At the PBE level, GaInSe₃ (P6₃/mmc) shows a theoretical band gap of 0.0 eV.
At the LDA level, Al₂GaLuO₆ (R3) shows a theoretical band gap of 3.5 eV.